Simulation summary

Q: What does HSE06+D3 give for orthorhombic Ba1 Cu2 Te2 (#62)?
A: The net magnetic moment is 0.00 μB/atom.

Q: What does r2SCAN+rVV10 give for monoclinic scandium oxyfluoride (#12)?
A: The net magnetic moment is 0.00 μB/atom.

Task: estimate the r²SCAN result for hexagonal Ac1 Be1 Ge1 (#194).
Answer: net magnetic moment 0.20 μB/atom

Q: What does r²SCAN give for perovskite RbUO₃?
A: The net magnetic moment is 0.00 μB/atom.

Task: estimate the r²SCAN result for tetragonal Al2 La2 Mg1 O7 (#113).
Answer: net magnetic moment 0.00 μB/atom

Task: estimate the r²SCAN result for Ta3Sn2C2 (P63/mmc).
Answer: net magnetic moment 0.00 μB/atom

Task: estimate the r2SCAN+rVV10 result for cubic francium oxide (#227).
Answer: net magnetic moment 0.00 μB/atom

Task: estimate the r²SCAN result for orthorhombic Al5 Co6 Y7 (#31).
Answer: net magnetic moment 0.00 μB/atom

Task: estimate the r²SCAN result for monoclinic As2 Fe10 Ga1 Ge2 K1 (#6).
Answer: net magnetic moment 1.66 μB/atom

Task: estimate the r²SCAN result for A-site-ordered perovskite NdCu₃Ru₄O₁₂ (remark: 4f moments left out).
Answer: net magnetic moment 0.20 μB/atom

Q: What does r²SCAN give for tetragonal Ag1 Al1 Ni1 (#99)?
A: The net magnetic moment is 0.00 μB/atom.

Q: What does HSE give for ZnCo2F6 (P42/mnm)?
A: The net magnetic moment is 0.00 μB/atom.